We ran optB88-vdW//rev-vdW-DF2 on the reaction CHCO* → CH* + CO* on Rh(100) (remark: not checked against measurements) and found that its energy of reaction with all species adsorbed separately is -1.17 eV.
We ran ωB97M-V/SMD//B3LYP-D4 with no outer waters on [Ru(C₁₀H₁₃N₂O₈)(H₂O)]⁰(aq) (octahedral, doublet, ligand bound by 2 amine N and 3 carboxyl O, protonated at carboxyl O; ligand, in any protonation state: ethylenediaminetetraacetate) and found that its smallest Ru–O_carboxyl WBI is 0.39, its maximum bond order (Wiberg) between Ru and a coordinated carboxyl O is 0.48, its WBO_min(Ru–N_amine, ligand) is 0.37, its maximum Wiberg bond index between Ru and ligand amine N is 0.46 and its Wiberg bond index between ruthenium and the aqua ligand is 0.27.
We ran r2SCAN on HSE06 geometries on S on O's site next to a vacancy of Ga in β-Ga2O3 (space group C2/m) (charge 0, spin 1/2, on the Ga site with 4 O at a mean 1.84 Å and the O site with 3 Ga at a mean 1.87 Å, about C1 symmetry, nucleus: S with 1 O at 1.60 Å and 1 Ga at 2.30 Å, part of the defect and with the most spin) (remark: a lower, rearranged state exists; the sign means little, as η is near 1) and found that its ³³S quadrupolar coupling constant CQ is -35.0 MHz.
When the ligand transfer F* + HCOOH → HCOO* + HF, which hands HCOO to a top Si atom (originally bonded to 3 O and 1 F) on amorphous SiO2 with 4.1 F per nm² (1.45 nm² cell) is calculated with r2SCAN+rVV10 (remark: not checked against measurements; one patch of a glass that a learned potential made; the surface is metastable, as it has a lower form), the adsorption energy before reaction (negative if bound) is -0.59 eV, the reaction energy from the separated reactants to the separated products is 0.55 eV, the energy of reaction from the isolated reactants to the adsorbed products, without desorption is 0.00 eV and the energy to desorb the gaseous product is 0.55 eV.
We ran hybrid DFT (HSE06) on the tellurium vacancy in cadmium telluride (CdTe) (charge-state-specific ground-state geometry) (remark: not checked against measurements) and found that its lowest principal value of the force dipole tensor at defect charge q = 0 (positive when it dilates the crystal) is -9.0 eV, its intermediate eigenvalue of the elastic dipole tensor in charge state 0 (positive for lattice expansion) is -3.8 eV and its elastic dipole tensor, max. principal value (q = 0, > 0 for expansion) is -2.6 eV.
When an N atom (in C2H8NSi; bonded to 2 C and Si) of reacted SiH3(NMe2) (split into C2H8FNSi (with F from the slab, with no bond to the surface) and H (on Si)) on fluorine-passivated Si(100)-2×1 surface with a single F on every dimer atom (adsorbed at an areal density of 0.85/nm²) is calculated with PBEsol ΔSCF on r2SCAN+rVV10 geometries (remark: its lab check passed, but had no case like this; other products may be lower), the BE(N 1s) relative to E_vac of the surface prior to adsorption (single-line experimental calibration) is 404.49 eV.
We ran DFT (r2SCAN) on an In atom (bonded to 4 O; to 5 O without the defect; 2.63 Å from the defect) at an O vacancy (charge +2; the missing O was bonded to 3 In and 1 Ga; nearest metals In at 2.3 Å, Ga at 2.4 Å, In at 2.6 Å, In at 2.8 Å and In at 3.8 Å) in a-In-Ga-O (cation ratio In:Ga = 1:1) (remark: not checked against measurements; a learned potential made the glass; without the cell's charged background, about 0.2 eV higher per unit of positive charge; with the core hole its sign may differ) and found that its initial-state In 1s core-level binding energy shift relative to the In average in the defect-free film is 0.41 eV and its initial-state In 1s core-level shift (CLS) from the same atom's binding energy in the pristine structure is 0.23 eV.
We ran harmonic transition-state theory on RPBE//rev-vdW-DF2 on scission of surface-bound Al(C₂H₅)₃F into surface-bound Al(C₂H₅)₂F and C₂H₅ on the Al/Ru termination of RuAl(110) and found that its log10 of the reverse rate constant in s⁻¹ at 300 °C, per site at unit coverages is 5.6.